Computed values

BN, recoiling N atom, hexagonal BN structure, bonded to 3 B, 192-atom cell at 0 K, at r2SCAN+rVV10's lattice, kicked about 3° off [0001], 88° from pointing at a bonded neighbour, on a line that passes 0.2 Å from the B atom 3.2 Å ahead, one trajectory after a recoil of 32.6 eV by RPBE on r²SCAN geometries (remark: not checked against measurements) => maximum potential energy along the trajectory relative to the perfect crystal 23.12 eV